Calculated properties

* Cu2KTe2 (I4/mmm, #139): r2SCAN+rVV10 enthalpy of formation -0.49 eV atom⁻¹